Compound  Space group  Case  Method  net spin magnetisation per cell [μ_B]  Maximum site-projected spin moment [μ_B]
Rb2InBiBr6  R3, No. 146  Ba atom occupying a Rb lattice site (site 1 of 2), 1 in every 6 substituted  HSE06 hybrid DFT  1  0.395